First-principles data

At the r²SCAN level, Sr2O5I [C2] shows a lowest optical phonon at the zone centre (negative if imaginary) of 109.2 cm⁻¹.

According to r²SCAN, SnZn2SiAs4 [No. 121] (-1.6% biaxial strain in the (001) plane) has a lowest optical phonon at the zone centre (negative if imaginary) of 70.27 cm⁻¹.

At the HSE12s level, NaHgSbO4 [I-4] (remark: doubtful: it relaxed to a cell whose proportions differ from the given one's by over 8%) shows a lowest optical phonon at the zone centre (negative if imaginary) of 43.69 cm⁻¹.

At the GGA-PBEsol level, PtSr2O4 [No. 65] (on the lattice of Ca2PtO4) shows a lowest optical phonon at the zone centre (negative if imaginary) of 49.51 cm⁻¹.

According to GGA-PBEsol, Ag2LiPd3O6 [No. 10] has a lowest optical phonon at the zone centre (negative if imaginary) of 98.72 cm⁻¹.

At the GGA-PBEsol level, CsRbS [No. 216] shows a lowest optical phonon at the zone centre (negative if imaginary) of 71.06 cm⁻¹, a mean electronic relative permittivity of 3.456, a long-wavelength refractive index (mean over directions) of 1.859 and a birefringence (extraordinary less ordinary index) of 0.000.

At the GGA-PBEsol level, BiLi2RbBr3Cl3 [No. 1] (-1% biaxial strain in the (100) plane) shows a lowest optical phonon at the zone centre (negative if imaginary) of 37.92 cm⁻¹, a mean electronic relative permittivity of 3.199 and a long-wavelength refractive index (mean over directions) of 1.789.

At the PET-MAD-S 1.6 (machine-learned potential) level, AlHf2 [No. 194] shows a lowest optical phonon at the zone centre (negative if imaginary) of 88.18 cm⁻¹.

According to PET-OMat-S (machine-learned potential), Zn2Ca3Eu [No. 99] has a lowest optical phonon at the zone centre (negative if imaginary) of 46.55 cm⁻¹.

At the r2SCAN+D3(BJ) level, TiGeSi2O8 [No. 71] (+1.6% biaxial strain in the (001) plane) shows a lowest optical phonon at the zone centre (negative if imaginary) of 127.8 cm⁻¹, a mean electronic relative permittivity of 4.430 and a long-wavelength refractive index (mean over directions) of 2.105.

At the HSE06 level, copper chromium diselenide (CuCrSe2) [No. 160] (at 15 GPa) shows a lowest optical phonon at the zone centre (negative if imaginary) of 96.22 cm⁻¹.

At the GGA-PBEsol level, scandium phosphate (ScPO4) [No. 14] shows a lowest optical phonon at the zone centre (negative if imaginary) of -45.36 cm⁻¹, a mean electronic relative permittivity of 4.637 and a long-wavelength refractive index (mean over directions) of 2.153.